{"compound": "Ba7Pd(BO3)6", "space_group": "R-3", "method": "HSE06", "ε_inf": 3.47, "refractive index n": 1.86, "refractive index anisotropy (Δn)": 0.035, "reflectance R (hν < Eg)": 0.091, "high-frequency polarizability α∞ [Å³ per formula unit]": 50.7}
{"compound": "ScVO3", "space_group": "R-3", "method": "HSE06", "ε_inf": 4.63, "refractive index n": 2.15, "refractive index anisotropy (Δn)": 0.101, "reflectance R (hν < Eg)": 0.133, "high-frequency polarizability α∞ [Å³ per formula unit]": 7.15}